Simulation summary

hydroxylated α-cristobalite SiO2(101) (single silanols, 4.9 OH/nm²), reaction In-O-H* + ZrCl4 → In-O-ZrCl3* + HCl (next cycle's ligand exchange; following O-H* + InMe3 → O-InMe2* + CH4 and then O-InMe2* + H2O → O-InMe(OH)* + CH4 and then O-InMe(OH)* + H2O → O-In(OH)2* + CH4; the grafted In is bonded to one O and one OH of the surface), 1.63 nm² cell
functional: r2SCAN+rVV10
remark: the starting surface has a lower form
theoretical gap between the highest occupied and lowest unoccupied levels of the unreacted thin slab (surface states included): 5.02 eV
theoretical electronic gap of the thin slab model with its surface states in the TS structure: 4.24 eV
theoretical band gap of the thin slab after the reaction step (surface states included, any gas-phase product removed): 4.34 eV

(2×1)-reconstructed Si0.5Ge0.5(100) surface with each dimer atom terminated by one fluorine atom, etch step (*Ge)(*Si)GeF2 + HF(g) → (*Si)GeF3 + *GeH (HF breaking the Ge-Ge back bond; once the site has reacted with 1 F2), at the Ge that starts bonded to F at 1.72, F at 1.78, Si at 2.40 and Ge at 2.43 Å, whose 2.43 Å bond breaks, 1.22 nm² cell
functional: r2SCAN+rVV10
remark: its k-points omit Γ, so the gap may be too wide; one random arrangement of the alloy
theoretical gap between the highest occupied and lowest unoccupied levels of the thin slab before reaction, including surface states: 1.49 eV
theoretical thin-slab bandgap (transition state, surface states included): 1.28 eV
theoretical electronic band gap of the product-adsorbed thin slab, with surface states included: 1.61 eV

β-Si3N4(0001) with respective NH2 and NH surface densities of 6.0 and 6.0 nm⁻², reaction N-H* + SiHMe(OEt)2 → N-SiHMe(OEt)* + EtOH (first ligand exchange), 1.50 nm² cell
functional: HSE06-D3(BJ)//r2SCAN+rVV10
theoretical gap between the highest occupied and lowest unoccupied levels of the unreacted thin slab (surface states included): 4.14 eV
ε_HOMO of the starting slab relative to the vacuum level: -4.87 eV
energy of the slab's lowest unoccupied state relative to the vacuum level before reaction: -0.73 eV
theoretical electronic gap of the thin slab model with its surface states in the TS structure: 4.41 eV
theoretical band gap of the thin slab after the reaction step (surface states included, any gas-phase product removed): 4.20 eV
E_HOMO − E_vac of the slab after the reaction step with any gaseous product removed: -4.85 eV